First-principles data

CrFeNiCu (space group P4mm, No. 99)
functional: PW91
density of states within about 0.2 eV of the Fermi level: 1.091 states/eV per atom
mean Fermi velocity: 2.302 10⁵ m/s
spin polarisation near the Fermi level: -16.85 %
largest spin moment on one atom: 2.671 μB

MnTaPSb (space group P3m1), at 2 GPa
functional: PBEsol
density of states within about 0.2 eV of the Fermi level: 0.421 states/eV per atom
mean Fermi velocity: 2.989 10⁵ m/s
spin polarisation near the Fermi level: -27.13 %
largest spin moment on one atom: 1.976 μB

beta-CdAu
functional: r2SCAN
density of states within about 0.2 eV of the Fermi level: 0.242 states/eV per atom
mean Fermi velocity: 15.89 10⁵ m/s

simple cubic Sn, at 1 GPa
functional: PBE+D3(BJ)
remark: doubtful
density of states within about 0.2 eV of the Fermi level: 0.565 states/eV per atom
mean Fermi velocity: 13.43 10⁵ m/s